Compound & System & Method & Remark & Result \\
\hline
w-AlN:Y with Y at 16.7% of cation sites, located in every other (0001) cation plane & stress-free, Al40Y8N48 cell & DFT (PBEsol) & not checked against measurements & a 3.229 Å; c-axis lattice parameter 5.098 Å \\
PF* on Si-terminated t-MoSi₂(112) & - & rev-vdW-DF2 & - & sum of net atomic Bader charges over the adsorbate -0.84 e; work function change upon adsorption at one adsorbate per 1.24 nm² 0.21 eV; ω_max of the adsorbate (harmonic) 660 cm⁻¹ \\
free pair of neutral sodium and copper atoms & lowest electronic state found, classical scattering by the repulsive part of the potential, by centre-of-mass energy & scalar-relativistic Hartree-Fock & not checked against measurements & elastic momentum-transfer cross section Q_m at 100 eV 2.73 Å²; elastic momentum-transfer cross section Q_m at 300 eV 1.59 Å²; elastic momentum-transfer cross section Q_m at 1000 eV 0.751 Å²; elastic momentum-transfer cross section Q_m at 3000 eV 0.345 Å² \\
gas-phase dissociative electron attachment e⁻ + ZrF4(NHMe2) → ZrF3(NHMe2)⁻ + F & - & B2GP-PLYP-D3(BJ)//ωB97X-D3(BJ) & not checked against measurements & thermochemical reaction threshold ΔE(0 K) 6.40 eV \\
reaction Al(N(CH3)2)(EtCp)* → Al(N(CH3)2)* + (EtCp)* on Al-terminated RuAl(100) & - & r2SCAN+rVV10//rev-vdW-DF2 & the same calculation in rev-vdW-DF2 missed its lab check & reaction barrier measured from the adsorbed reactant 0.74 eV \\
OH-terminated amorphous InGaZnO₄ (6.9 OH/nm²) & reaction O-ZrCl3* + H2O → O-ZrCl2(OH)* + HCl (co-reactant's ligand exchange; following O-H* + ZrCl4 → O-ZrCl3* + HCl; the grafted Zr is bonded to one O and one OH of the surface), 1.16 nm² cell & RPBE//r2SCAN+rVV10 & not checked against measurements; one patch of a glass that a learned potential made; other bonds change too; the reference surface relaxed to a lower form & E_rxn (separated products vs. separated reactants) 0.29 eV; energy of reaction from isolated reactants to adsorbed products, before any product desorbs 0.20 eV; energy cost of desorbing the gaseous product from the surface 0.09 eV \\
gas-phase reaction SiCl2(NH2)2 → SiCl2(NH2) + NH2 & - & PBE0-D3(BJ) & not checked against measurements & reaction enthalpy for bond cleavage at 298 K 447.6 kJ mol⁻¹; ΔS(298 K, 1 bar) for the reaction 174 J/(mol K) \\
nitrogen incorporated in place of oxygen in an amorphous oxide of In, Ga and Zn in the atomic ratio 10:1:1 & - & HISS & a learned potential made the glass; not checked against measurements, and a related check on crystals missed; the sites that gave a value needn't be typical & std. dev. of ΔE_r among sites (O vacancy filling, reactant ½N₂, charge state 0 to -1, Fermi level at the CB minimum) 0.52 eV; std. dev. of ΔE_r among sites (O vacancy filling, reactant ½N₂, charge state +2 to -1, Fermi level at the CB minimum) 0.76 eV \\